α-cristobalite SiO2(101) terminated by 4.9 non-geminal single silanol groups per nm², reaction O-Mn(C5H5)* + H2O → O-Mn(OH)* + CpH (co-reactant's ligand exchange; following O-H* + MnCp2 → O-Mn(C5H5)* + CpH; the grafted Mn is bonded to one O and one OH of the surface), 1.63 nm² surface cell by rev-vdW-DF2//r2SCAN+rVV10 (remark: r2SCAN+rVV10 missed its lab check on barriers; a lower path may exist; the reference surface isn't in its lowest form; the reference surface relaxed to a lower form) → Ea (relative to the adsorbed state) 0.58 eV, ΔETS with reactants at infinite separation as reference -0.09 eV, ΔE‡_rev (adsorbed products) 0.57 eV, ΔE‡_overall, largest rise from any state to a subsequent one, desorption step included 0.75 eV